At the DFT (PBEsol) level, Ta$_{2}$K$_{4}$Sb$_{2}$O$_{11}$N in #6 (large pair separation) shows a d$_{min}$(N–N) of 4.884 Å.